DFT results

According to DFT (PBEsol), NbW3 [P4/mmm] has a bulk elastic modulus of 289 GPa. According to SevenNet-l3i5 (machine-learned potential), cubic Ba₃InO [Pm3̄m, no. 221] has a bulk elastic modulus of 27 GPa. According to r2SCAN meta-GGA, monoclinic SrGdO₄ [Cm, no. 8] has a bulk elastic modulus of 74 GPa. At the DFT (PBEsol) level, trigonal Ga₂AlAsBi₂ [P3m1, no. 156] shows a bulk elastic modulus of 48 GPa. At the PET-OMAD-S (machine-learned potential) level, Mg2Pt4Pd2B [I4/mmm] shows a bulk elastic modulus of 170 GPa. According to DFT (PBEsol), tetragonal ZnTl₂SiSe₄ [I4̄2m, no. 121] has a bulk elastic modulus of 33 GPa. At the SevenNet-0 (machine-learned potential) level, rhombohedral Ta₂CrMn₃ [R3̄m, no. 166] shows a bulk elastic modulus of 195 GPa. At the PET-OMat-S (machine-learned potential) level, hexagonal Y₂Ni₂GeSi [P6̄m2, no. 187] shows a bulk elastic modulus of 84 GPa. At the PET-OMAD-S (machine-learned potential) level, MgYCu3Ag [R3m] shows a bulk elastic modulus of 94 GPa. According to SevenNet-l3i5 (machine-learned potential), monoclinic TaW₂Nb [C2/m, no. 12] has a bulk elastic modulus of 248 GPa. At the WC level, tetragonal CsNaHgTe₂ [I4̄m2, no. 119] shows a bulk elastic modulus of 19 GPa. At the DFT (PBEsol) level, orthorhombic La₂NiCu [Amm2, no. 38] shows a bulk elastic modulus of 51 GPa. According to DFT (PBEsol), hexagonal Ti₄Zn₃ [P6/mmm, no. 191] has a bulk elastic modulus of 124 GPa. According to rVV10, Al2SiGeTe6 [Cm] has a bulk elastic modulus of 29 GPa. According to DFT (PBEsol), AgPd5Al4 [P4/mmm] has a bulk elastic modulus of 164 GPa. At the PET-OMat-S (machine-learned potential) level, tetragonal Y₂VAsO₈ [I4̄m2, no. 119] shows a bulk elastic modulus of 124 GPa. At the DFT (PBEsol) level, monoclinic ZnHgTeSe [Cm, no. 8] shows a bulk elastic modulus of 51 GPa. At the DFT (PBEsol) level, cubic VFeCoZn [F4̄3m, no. 216] shows a bulk elastic modulus of 235 GPa. According to DFT (PBEsol), trigonal BaCaCu₂Zn₂ [P3̄m1, no. 164] has a bulk elastic modulus of 43 GPa. According to HSE06 hybrid DFT, tetragonal CoRuAu₂ [I4̄m2, no. 119] has a bulk elastic modulus of 165 GPa. At the PET-OMat-S+D3(BJ) (machine-learned potential) level, tetragonal Ti₄Ni₄In₂SbP [I4̄, no. 82] shows a bulk elastic modulus of 136 GPa. At the DFT (PBEsol) level, W3Mn [Fm-3m] shows a bulk elastic modulus of 277 GPa. According to MACE-MPA-0+D3(BJ) (machine-learned potential), monoclinic ScIn₂AlO₆ [C2/m, no. 12] has a bulk elastic modulus of 170 GPa. According to rVV10, monoclinic PtTeO₃ [P2₁/m, no. 11] has a bulk elastic modulus of 44 GPa.